Simulation summary

rutile TiO2, substitutional palladium impurity at the titanium site, charge -2, spin 1, about D2h symmetry, nucleus: Pd with 6 O at 2.10 to 2.16 Å, part of the defect and with the most spin by r2SCAN on HSE06 geometries (remark: transition-metal guests' couplings missed their lab check; the orbital term is left out, and may be large) -> axial ¹⁰⁵Pd hyperfine coupling b (A∥ = a + 2b) 3.00 MHz